Computed values

We ran HISS on an interface-adjacent O vacancy for o-Hf0.5Zr0.5O2(100) on a-Al2O3 (interface 2, 4.6 Å deep in orthorhombic Hf0.5Zr0.5O2, 1 bonds to Hf and 2 to Zr) (remark: one site in one model; a metastable level in HSE06; the same calculation in HSE06 missed its lab check) and found that its transition level above valence band of orthorhombic Hf0.5Zr0.5O2 (0/-1) is 5.99 eV and its transition level above valence band of orthorhombic Hf0.5Zr0.5O2 (-1/-2) is 5.82 eV.

When interstitial H near the interface of orthorhombic Hf0.5Zr0.5O2(100) on amorphous SiO2 (6.2 Å into the orthorhombic Hf0.5Zr0.5O2 from interface 2, bonded to 1 O at charge +1, bonded to 1 Hf + 1 Zr at charge -1) is calculated with r2SCAN (remark: one site in one model; a metastable level in HSE06; the H stays a proton, with its electrons on the stack's own atoms; its depth differs with its charge; the same calculation in HSE06 missed its lab check), the transition level above valence band of orthorhombic Hf0.5Zr0.5O2 (+1/0) is 4.40 eV.